compound  system  theory  remark  result
the reaction Si3H8* → SiH3SiH2SiH2* + H* on Si-terminated tetragonal WSi2(112) precovered with 4.0 N(CH3)2 per nm²  1.24 nm² cell  RPBE//rev-vdW-DF2  the reactant is unbound in this method, so this means little  energy barrier for the surface reaction from the adsorbed initial state 1.42 eV
an N dangling bond (backed by two Si) near the interface of Si3N4 on the polar faces of Al0.25Ga0.75N  4.8 Å into the amorphous Si3N4 from interface 2, the N face, (000-1), of Al0.25Ga0.75N against Si3N4, total charge 0, reaction: N-H + H′2 → N-H′ + HH′  RPBE  one path at one site in one model; more than one step, with one saddle converged; HSE06 and r2SCAN have different tops; not checked against measurements  saddle-point energy measured from the neutral passivated site and a gas-phase H2 molecule at infinite separation 2.59 eV
amorphous In-Ga mixed oxide with a molar In-to-Ga ratio of 2:1  O atom (bonded to 3 In and 1 Ga; 3.20 Å from the defect) at an O vacancy (charge 0; the missing O was bonded to 2 In and 1 Ga; nearest metals Ga at 1.6 Å, In at 1.9 Å, In at 2.6 Å, Ga at 3.1 Å and In at 3.6 Å)  HSE06 on r2SCAN geometries  such values missed their lab check; a learned potential made the glass  nuclear quadrupole coupling constant C_Q of ¹⁷O 2.69 MHz
bixbyite In2O3(111), hydroxylated, bridging OH at 3.4 per nm²  etch step *In + *OH + HF(g) + HF(g) → *In-F + HF(g) + H2O(g) (HF turning OH into H2O, with a second HF as the proton's relay), in-plane cell area of 1.78 nm²  rev-vdW-DF2//r2SCAN+rVV10  not checked against measurements; a barrierless path may exist; a higher saddle may lie on the way; the saddle covers only a later part of the step; the saddle covers only part of the step; the saddle may be that of another motion  backward barrier from the surface-bound products 0.06 eV